DFT results

At the r²SCAN level, an O atom (bonded to 3 In; 3.48 Å from the defect) at an O vacancy (charge +2; the missing O was bonded to 3 In and 1 Ga; nearest metals In at 2.0 Å, In at 2.2 Å, Ga at 2.8 Å, In at 2.8 Å and In at 3.5 Å) in amorphous InGaZnO4 (cooled at 270 K/ps) (remark: not checked against measurements; a learned potential made the glass; the structure isn't a minimum in HSE06; includes a lasting rearrangement of the glass; without the cell's charged background, about 0.2 eV higher per unit of positive charge; with the core hole its sign may differ) shows an O 1s BE shift (initial state only) vs. mean O BE of the defect-free film of -0.34 eV and an initial-state ΔBE(O 1s) vs. the same atom without the defect of -0.07 eV.